Simulation summary

Calculations on Pt₃SSe₅ [P31m] with rev-vdW-DF2 yield a formation energy of -0.39 eV per atom.
Calculations on Rh₃Ni₅ [Cmmm] with PBEsol yield a formation energy of 0.05 eV per atom.
Calculations on Co₂Ni₂GeSi [P4/mmm] with PBEsol yield a formation energy of -0.22 eV per atom.
With optB88-vdW, we obtain for Mg₃HgS₄ [P-43m] a formation energy of -1.30 eV per atom.
With MS1, we obtain for NbSn₂PtSe₈ [P2/m] (remark: doubtful: it includes the strain energy of another functional's geometry) a formation energy of -0.40 eV per atom.
With MACE-MPA-0 (machine-learned potential), we obtain for Ni4Rh5Cu [P4/mmm] a formation energy of 0.06 eV per atom.
Calculations on ZrPt₂Mg [P4₂/mmc] with MS1 (remark: doubtful: it includes the strain energy of another functional's geometry) yield a formation energy of -0.96 eV per atom.
With revTPSS, we obtain for MgBeHg₄S₆ [Cm] (remark: doubtful: it includes the strain energy of another functional's geometry) a formation energy of -0.46 eV per atom.
Calculations on Y3LuC3 [Cc] with r2SCAN+SOC (remark: doubtful: it includes the strain energy of another functional's geometry) yield a formation energy of -0.48 eV per atom.
Calculations on Ta₅CuAl₄ [P4/mmm] with r²SCAN yield a formation energy of -0.20 eV per atom.
With PET-OMat-S (machine-learned potential), we obtain for Ta₄CrMn₃ [P4/mmm] a formation energy of -0.23 eV per atom.
With MACE-MPA-0 (machine-learned potential), we obtain for Fe₂Pd₃Pt₃ [Fmmm] a formation energy of -0.17 eV per atom.
Calculations on La₄Zr₃TiBi₂Sb₂ [C2] with PBEsol yield a formation energy of -0.70 eV per atom.
Calculations on LiAu₂F₆ [P321] with PBEsol yield a formation energy of -1.28 eV per atom.
Calculations on RbKCuP [P2₁/m] with WC (remark: doubtful: it includes the strain energy of another functional's geometry) yield a formation energy of -0.31 eV per atom.
With r²SCAN, we obtain for Hf₂ZrMo₃N₆ [P-62m] a formation energy of -1.09 eV per atom.
Calculations on Co₄Pd₃Ni₃ [P3m1] with HSE06 (remark: doubtful: it includes the strain energy of another functional's geometry) yield a formation energy of -0.07 eV per atom.
With BEEF-vdW, we obtain for LiAgPbSe₂ [P2/c] (remark: doubtful: it includes the strain energy of another functional's geometry) a formation energy of -0.56 eV per atom.
With SG4, we obtain for Sn₅CdTe₆ [C2/m] a formation energy of -0.30 eV per atom.
Calculations on SnGe4Se5 [Immm] with LDA (remark: doubtful: it includes the strain energy of another functional's geometry) yield a formation energy of -0.30 eV per atom.
With BEEF-vdW, we obtain for NbVN [P4/nmm] a formation energy of -0.83 eV per atom.
With PBEsol, we obtain for MgV₃N [Pm-3m] a formation energy of -0.42 eV per atom.
Calculations on Ti₂Al [Cmcm] with MS-PBEl yield a formation energy of -0.30 eV per atom.
Calculations on Mn₃Al₂Ge [Cmmm] with PET-OMat-S (machine-learned potential) yield a formation energy of -0.23 eV per atom.
Calculations on BaSrSb2O6 [Cm] with r²SCAN yield a formation energy of -2.25 eV per atom.
With PBEsol, we obtain for Cs₃Ag₂I [P4/mmm] a formation energy of -0.43 eV per atom.
With r²SCAN, we obtain for Mg3NbIr4 [I4/mmm] a formation energy of -0.54 eV per atom.
With PBEsol, we obtain for Sn₂TeSe [P-6m2] a formation energy of -0.29 eV per atom.
Calculations on Cs₂SrF₄ [I4/mmm] with vdW-DF yield a formation energy of -3.60 eV per atom.
With vdW-DF, we obtain for BaIrAlO₆ [P-31m] (remark: doubtful: it includes the strain energy of another functional's geometry) a formation energy of -1.79 eV per atom.
With vdW-DF2, we obtain for Mn₃PdNi₄ [I4/mmm] (remark: doubtful: it includes the strain energy of another functional's geometry) a formation energy of 0.09 eV per atom.
With PBEsol, we obtain for Ba2SrTi3O9 [Cm] a formation energy of -3.27 eV per atom.